First-principles data

r²SCAN+rVV10 gives the hexagonal SrPd₅(11-21)/4H SiC(10-10) interface a shortest distance across of 2.11 Å and an interface dipole of -1.46 eV.